First-principles data

methyl-terminated amorphous SiO2 with residual OH (2.8 Si-CH3 and 1.4 OH per nm²), a model of SiOCH, tricarbonyl(trimethylenemethane)ruthenium adsorbed on a full inhibitor layer of butylphosphonic acid (bound by BuPO3H2 + OH* → PC4H10O3* + H2O; 0.7 per nm²), surface cell area 1.45 nm² | r2SCAN+rVV10 (remark: one patch of a glass that a learned potential made; the slab may have a lower form) | shortest distance from the molecule's H to the surface's O 2.39 Å | height of the precursor's Ru above the undisturbed layer's top heavy atom 0.7 Å | net Bader charge of the adsorbed molecule -0.02 e